Computed values

compound; case; functional; remark; result
non-crystalline InGaZnO4; "O atom (bonded to 1 In, 1 Ga and 1 Zn; 3.24 Å from the defect) at interstitial H (charge -1; as a hydroxyl; nearest metals Zn at 2.5 Å, Ga at 2.6 Å, Ga at 2.6 Å, Zn at 2.7 Å and In at 3.0 Å)"; DFT-r2SCAN; "not checked against measurements; a learned potential made the glass; it may ionize in a larger cell; metals trap two of the electrons, and in HSE06 such forms are almost never as stable as charge +1; includes a lasting rearrangement of the glass; without the cell's charged background, about 0.2 eV higher per unit of positive charge; with the core hole its sign may differ"; "initial-state O 1s binding-energy shift (relative to its element's mean in the defect-free film) -0.42 eV; initial-state O 1s binding-energy shift (relative to the same atom without the defect) -0.15 eV"
clean Si(100)-p(2×2) with buckled dimers; "surface Si atom (bonded to H and 3 Si, and to Al of the adsorbate; 0.6 Å below the adsorbate-free surface's top heavy atom) beside reacted AlHMe2 (split into CH4Al (on Si) and CH3 (on Si)), 0.85 nm⁻² coverage"; HSE06 ΔSCF on r2SCAN+rVV10 geometries; "its lab check passed, but had no case like this; other products may be lower"; "core-level Si 2p3/2 binding energy (from the vacuum level of the adsorbate-free surface, calibrated to one measured line) 104.64 eV; core-level Si 2p3/2 binding-energy shift (relative to the substrate's own line) 0.34 eV"
clean Cu(111); "bis(ethylcyclopentadienyl)ruthenium adsorbed on a full inhibitor layer of benzenethiol (bound by PhSH → C6H5S* + ½ H2; 5.4 per nm²), less one molecule per cell,, 1.48 nm² surface unit cell"; r2SCAN+rVV10; not checked against measurements; molecular adsorption energy (negative if bound) -0.61 eV
CO2 on a suspended single layer of WSe2; non-dissociative adsorption, θ = 0.66 nm⁻²; HSE06-D3//r2SCAN+rVV10; not checked against measurements; adsorption energy (negative if bound) -0.24 eV
gaseous WEtCl4; name: tetrachloro(ethyl)tungsten; ωB97M-V//ωB97X-D3(BJ); not checked against measurements; adiabatic ionization energy 8.23 eV
alpha-quartz SiO2; B_Si-Mg_Si complex, charge 0, spin 1/2, about C1 symmetry, nucleus: B with 3 O at 1.35 to 1.38 Å, part of the defect, 3.04 Å from the atom with the most spin; DD-PBE0 on HSE06 geometries; -; "isotropic ¹¹B hyperfine coupling a -0.07 MHz; axial ¹¹B hyperfine coupling b (A∥ = a + 2b) 0.73 MHz; quadrupole coupling eQVzz/h of ¹¹B 3.48 MHz; net spin on the atom (in its Voronoi cell) 0.000 electrons"
2D GeSe (monolayer, SnS prototype); biaxial strain ε = +4%, relaxation started from a polar configuration; r2SCAN+rVV10; not checked against measurements; "shortest Ge-Se distance (Ge with 5 neighbors) 2.52 Å; longest Ge-Se distance (Ge with 5 neighbors) 3.67 Å"
amorphous In-Ga-Zn oxide (In:Ga:Zn = 1:1:2); "O atom (neighbours Ga at 1.92 Å (which has 5 O), Zn at 2.04 Å (4 O), Zn at 2.14 Å (4 O), In at 2.19 Å (6 O); 2.29 Å from the defect) at an O vacancy holding one H (charge +1; as H on metal; the missing O was bonded to 1 In, 1 Ga and 2 Zn; nearest metals Zn at 1.6 Å, In at 2.0 Å, Ga at 2.5 Å, Zn at 3.1 Å and Zn at 3.3 Å)"; HSE06 ΔSCF on r2SCAN geometries; "not checked against measurements; a learned potential made the glass; includes a lasting rearrangement of the glass; without the cell's charged background, about 0.2 eV higher per unit of positive charge"; core-level O 1s binding-energy shift (relative to its element's mean in the defect-free film) -0.02 eV